First-principles data

A free-standing 1.88 nm thick (101) film of intermetallic Os2Al3 [I4/mmm] (31 atomic layers, both faces Al-terminated and cut 0.59 Å above the next Al layer) was studied in r²SCAN (remark: magnetic here, unlike the bulk, perhaps spuriously; functionals differ widely on its moments), where its largest atomic magnetic moment equals 0.39 μB, its lowest atomic magnetic moment (negative if opposed to the largest) equals 0.00 μB and its net sum of the atomic magnetic moments (per 31-atom cell) equals 0.92 μB.

Within GGA-PBEsol, a free-standing 0.79 nm thick (0001) film of cobalt metal [P6_3/mmc] (4 atomic layers, with 9.6 Cl atoms/nm² adsorbed in an ordered layer on the top face) (remark: a lower magnetic state may have been missed) is found to have a largest atomic magnetic moment of 1.71 μB, a lowest atomic magnetic moment (negative if opposed to the largest) of 0.04 μB and a net sum of the atomic magnetic moments (per 9-atom cell) of 13.14 μB.